Simulation summary

Crystal; Symmetry; Case; Method; Remark; Surface energy [J/m²]
BaSn2Ge2; I4/mmm; (100) surface, 7.4 Å film; PET-OMat-S (machine-learned potential); -; 0.31
CaYS₂(112̄0) slab; No. 194; 9.7 Å film; LDA; doubtful: it includes the strain energy of another functional's geometry; 1.18
VAlO₃(1 0 0) slab; No. 11; 14.7 Å film; vdW-DF2; "not the ground state; doubtful: it includes the strain energy of another functional's geometry"; 1.49
VIrAl₂(1 1 0) slab; No. 225; 4.3 Å film; PBEsol; -; 2.15
germanium disulphide (GeS₂); No. 43; (0 1 0) surface, 9.4 Å film; optB88-vdW; doubtful: it includes the strain energy of another functional's geometry; 0.35
K₂VCl₃F(0 1 0) slab; No. 71; 7.3 Å film; PET-OMat-S+D3(BJ) (machine-learned potential); not the ground state; 0.40
ilmenite-type zinc metatitanate(101̄1) slab; -; 16.7 Å film; HSE06; -; 1.12
Bi₂InS₄Cl(0 1 0) slab; No. 12; 9.7 Å film; mBEEF; doubtful: it includes the strain energy of another functional's geometry; 0.39
Mg₃Y₃Ir₂Au(101̄0) slab; No. 189; 19.1 Å film; HSE06; doubtful: it includes the strain energy of another functional's geometry; 1.19
Co2AgAl4; R3m; (11-20) surface, 7.0 Å film; r2SCAN; doubtful: it includes the strain energy of another functional's geometry; 1.36
Hf₂Zr₃N₄(101̄1) slab; No. 164; 5.4 Å film; LDA; doubtful: it includes the strain energy of another functional's geometry; 2.63
In3AsSb2; Cmc21; (100) surface, 8.7 Å film; r2SCAN; -; 0.40
KEuPdO₃(1 0 0) slab; No. 12; 6.3 Å film; HSE06; doubtful: it includes the strain energy of another functional's geometry; 0.62
MgSnCoF6; P312; (11-20) surface, 8.0 Å film; r2SCAN; -; 0.44
Ru₂CoAl₃(101̄0) slab; No. 164; 10.8 Å film; HSE06; doubtful: it includes the strain energy of another functional's geometry; 3.00
cesium hexabromotungstate(IV) (Cs₂WBr₆); No. 225; (1 1 1) surface, 12.2 Å film; PET-OMAD-S (machine-learned potential); -; 0.07